gaseous GeH2(OH)2⁻, doublet, anion of: dihydroxygermane; ωB97X-D3(BJ) (remark: the ion is at best metastable); highest Hirshfeld spin population ρ_spin of an individual monatomic H ligand on the central Ge 0.05; Hirshfeld spin population per hydroxo ligand 0.19